Computed values

wurtzite-stannite Cu2ZnGeS4 [Pmn21] / r2SCAN+rVV10 / net magnetic moment: 0.00 μB/atom
MnGa3(NO2)4(NO3)16 [P1] / r2SCAN+rVV10 (remark: the magnetic order is undecided) / net magnetic moment: 0.05 μB/atom
Ba3O6Sc2 [No. 139] / HSE06 hybrid DFT / net magnetic moment: 0.00 μB/atom
L21 MnNi2Sn / r2SCAN meta-GGA / net magnetic moment: 1.11 μB/atom; vs measured: saturation moment per atom 0.995 μB (L2_1 Heusler)
F6GaLiMg [No. 102] / r2SCAN+rVV10 / net magnetic moment: 0.00 μB/atom
GeRb2S3 [No. 12] / HSE06+D3 / net magnetic moment: 0.00 μB/atom
AgGaMgTe3 [No. 20] / HSE06+D3 / net magnetic moment: 0.00 μB/atom
cubic spinel zinc gallate / DFT (PBEsol) / net magnetic moment: 0.00 μB/atom
Ag2CdSe2SnTe2 [No. 42] / r2SCAN meta-GGA / net magnetic moment: 0.00 μB/atom
stannite-type Cu2HgS4Sn / r2SCAN meta-GGA / net magnetic moment: 0.00 μB/atom
CuO8V3 [No. 12] / r2SCAN+rVV10 / net magnetic moment: 0.00 μB/atom
As3In5Se3 [No. 25] / HSE06 hybrid DFT / net magnetic moment: 0.00 μB/atom